Simulation summary

According to r2SCAN+U+rVV10 shifted to the HSE06 gap, CrRhBr6 in #5 has a long-wavelength refractive index of 2.32, a high-frequency dielectric constant of 5.37, a n at 589 nm of 2.50, a zero-frequency electronic birefringence Δn(0) of 0.136, a birefringence value (Δn) at λ = 589 nm of 0.186 and a V-number of 7.7.